SevenNet-0+D3(BJ) (machine-learned potential) gives BaSrBiNbO₆ in I4̄ (remark: doubtful: the cell and its end members may not have kept one structure) an alloy formation enthalpy from the I4/m parent compounds Ba₂BiNbO₆ and Sr₂BiNbO₆ of 1.009 meV per atom.